DFT results

| crystal | space group | theory | formation energy per atom [eV atom⁻¹] |
|---|---|---|---|
| Li$_4$CuOsO$_6$ | C2 | r2SCAN+U | -1.7 |
| NiAs-type CrTe | P63/mmc | r2SCAN | -0.4 |
| Y$_3$SnTe$_2$ | C2/c | r2SCAN+rVV10 | -1.4 |
| Cu2InSeS2 | Cc | r2SCAN | -0.5 |
| CaAcAl$_3$O$_7$ | Cmm2 | r2SCAN | -3.4 |
| Gd$_3$OsO$_7$ | Amm2 | r2SCAN | -3.0 |
| orthorhombic PdI4Br | Amm2 | r2SCAN+rVV10 | -0.1 |
| TiV$_4$Mo | F-43m | r2SCAN | 0.0 |
| Pd$_2$SnBi | Pbcm | r2SCAN | -0.4 |
| KNa$_2$Tl$_3$Br$_6$ | C2/m | r2SCAN+rVV10 | -1.4 |
| C$_{18}$H$_{10}$O$_3$S$_3$ | P-1 | r2SCAN+rVV10 | -0.1 |
| Y2Fe3Ni | R-3m | r2SCAN | -0.1 |